| formula | space group | case | functional | remark | substitution energy [eV] |
|---|---|---|---|---|---|
| RuCo2Ni3Al6 | Pmm2 | Ga substituting for Ni (next to 8 Al, 5 Ni and 1 Ru), 1 in 6 | HSE | doubtful: it includes the strain energy of another functional's geometry | 1.69 |